* YTiCu2 in P4/mmm: HSE06 (remark: doubtful; without LO-TO splitting) highest phonon wavenumber at q = 0 (without LO–TO splitting) 207 cm⁻¹
* ordered KNaS0.5Se0.5 in P4mm: LDA (remark: doubtful) hole eff. mass (directional harmonic avg.) 1.253 m0
* Lu-Ag-Al compound Lu3Ag2Al in P-3m1: PET-OMAD-S (machine-learned potential) average volume per atom 22 A^3/atom
* Ba-Ag-Zn compound BaAg2Zn in R-3m: r2SCAN in-plane ρλ product 12.51 10⁻¹⁶ Ω m², ρλ figure of merit for c-axis transport 28.58 10⁻¹⁶ Ω m²
* hafnium niobium vanadium nitride (HfNbV2N4) in P3m1: r2SCAN electrical resistivity at 300 K 36 μΩ-cm
* strontium gold bismuth oxide (Sr2AuBiO6) in C2/m, +0.8% biaxial strain in the (010) plane: PBEsol (remark: without LO-TO splitting) highest phonon wavenumber at q = 0 (without LO–TO splitting) 659 cm⁻¹
* Ti-Co compound TiCo7 in Fm-3m, on the lattice of TiRh7: r2SCAN (remark: doubtful) theoretical electronic band gap 0.0 eV
* VRu2Si in Fm-3m: HSE06 (remark: not the ground state) magnetization M 0.3 Bohr magnetons per atom
* ordered Ba0.2Sr0.2Ca0.6Te in Cm: PET-OMAD-S+D3(BJ) (machine-learned potential) E_f -1.7 eV atom⁻¹
* MgHgGe2As4 in I-4, -2.4% uniaxial strain along [001]: r2SCAN strain energy 2.032 meV per atom, applied uniaxial stress (σ > 0 for tension) -1.050 GPa
* indium gold arsenide (In2Au3As5) in R3m: MS-PBEl (remark: doubtful: it includes the strain energy of another functional's geometry) E_f 0.1 eV atom⁻¹
* barium zirconium lead oxide (Ba2ZrPbO6) in Fm-3m, -0.5% uniaxial strain along [111]: HSE06 theoretical electronic band gap 3.9 eV
* Y2Sc2InN5 in R3m: r2SCAN (remark: without LO-TO splitting) highest phonon wavenumber at q = 0 (without LO–TO splitting) 618 cm⁻¹
* PbSi2CGe2 in P3m1, +1% biaxial strain in the (11-20) plane: r2SCAN average volume per atom 21 A^3/atom
* BaCaOTe in P6_3mc: LC-ωPBE minimum optical phonon frequency ω_min at the Γ point (imaginary modes negative) 48.36 cm⁻¹
* PbB2SO2F2 in Cm: r2SCAN+rVV10 average distance between O and its 2 nearest neighbours 1.437 Å